Calculations on initially clean diamond(100)-(2×1) with symmetric dimers after adsorption of 19.8 H atoms per nm² (1.01 nm² cell) with r2SCAN+rVV10 (remark: a rebuilt layer, which a real surface needn't reach; from a provisional projection; r2SCAN+rVV10's magnetism here may be an artefact) yield an average H–C ICOHP of added H bonded to 1 C of -8.74 eV and an ICOBI_avg (H–C) for added H with 1 H–C bonds of 0.92.